DFT results

orthorhombic C2Ge3 [Imm2, no. 44]; r²SCAN; density of states within about 0.4 eV of the Fermi level 0.050 states/eV per atom
orthorhombic Pd-Bi compound Pd3Bi [Pmma, no. 51], neutral Pd vacancy (site 3 of 4), 32-atom cell; GGA-PBEsol; density of states within about 0.4 eV of the Fermi level 0.545 states/eV per atom